Computed values

Compound; Case; Method; Remark; Mean E_ads per N from NH3(g) with release of 3/2 H2(g), negative for exothermic adsorption [eV]
a layer of atomic N on the Al/Ni-terminated NiAl(110) surface; 5.7 N atoms/nm²; BEEF-vdW on rescaled rev-vdW-DF2 geometries; the same calculation in rev-vdW-DF2 missed its lab check on pure metals; 0.81